DFT results

Within DFT-LDA, ZrHfInC [P-6m2] is found to have a density of states within about 0.2 eV of the Fermi level of 0.270 states/eV per atom.
Within PET-OMat-S+D3(BJ) (machine-learned potential), AlGa7P2As6 [No. 146] is found to have a lowest optical phonon at the zone centre (negative if imaginary) of 70.29 cm⁻¹.